Simulation summary

Task: estimate the PBEsol result for VTaO4 in F222, orthorhombic (remark: not the ground state).
Answer: mean atomic volume 11.8 Å³ per atom

Q: What does PBEsol give for CsBeAs in P4/nmm, tetragonal?
A: The mean atomic volume is 25.4 Å³ per atom.